Computed values

N2H4* → 2 NH2* on NH-precovered Ru(10-15) (8.9 NH/nm²), 1.35 nm² cell; harmonic transition-state theory on optB88-vdW//rev-vdW-DF2 (remark: the same calculation in rev-vdW-DF2 missed its lab check on clean surfaces' barriers; the layer rearranges into a higher form than its reference, and a lower one may exist); base-10 logarithm of the forward reaction rate constant in s⁻¹ at 200 °C: 7.2; base-10 logarithm of the forward reaction rate constant in s⁻¹ at 300 °C: 8.2; base-10 logarithm of the forward reaction rate constant in s⁻¹ at 400 °C: 8.9; log10(k_rev/s⁻¹) at 300 °C, per site at unit coverages: -10.8